Computed values

DFT-PBE predicts that Mo1 Si6 W2 (C222, No. 21) (under biaxial strain of +1% in the (001) plane) has a lattice constant a of 4.663 Å, a lattice constant b of 8.085 Å, a lattice constant c of 6.594 Å, a density of 8.446 g/cm³, a mean distance to the nearest neighbour of 2.569 Å and a shortest distance from Si to its first shell of neighbours of 2.562 Å.
DFT-PBEsol predicts that B2 Hg1 O6 Ti1 (R-3, No. 148) (under biaxial strain of -0.75% in the (0001) plane) has a lattice constant a of 4.807 Å, a lattice constant c of 15.52 Å, a density of 5.873 g/cm³, a mean distance to the nearest neighbour of 1.535 Å, a shortest distance from B to its first shell of neighbours of 1.377 Å and a longest distance from B to its first shell of neighbours of 1.377 Å.